Computed values

At the PET-MAD-S 1.6 (machine-learned potential) level, monoclinic In₂AlGaTe₄ (indium aluminum gallium telluride) (space group Cm) shows an E_form of -0.41 eV atom⁻¹.
At the GGA-PBEsol level, monoclinic Ga₂BAlN₃As (space group Pm) shows an E_form of -0.57 eV atom⁻¹.
According to SCAN, GaAlAsSb (space group P3m1) (remark: doubtful: it includes the strain energy of another functional's geometry) has an E_form of -0.29 eV atom⁻¹.
According to PET-OMat-S (machine-learned potential), GaAl4As4Sb (space group I-4m2) has an E_form of -0.37 eV atom⁻¹.
According to rVV10, trigonal ZrReS₂Te₂ (space group P3m1) has an E_form of -0.54 eV atom⁻¹.
According to MACE-MPA-0 (machine-learned potential), tetragonal Ti-Fe-Cr compound TiFe₂Cr (space group P4/mmm) has an E_form of -0.07 eV atom⁻¹.
At the LAK level, tetragonal BSi₂P (space group I4̄2d) (remark: doubtful: it includes the strain energy of another functional's geometry) shows an E_form of -0.18 eV atom⁻¹.
At the DFT-LDA level, rhombohedral SnHfO₃ (tin hafnium oxide) (space group R3m) shows an E_form of -2.89 eV atom⁻¹.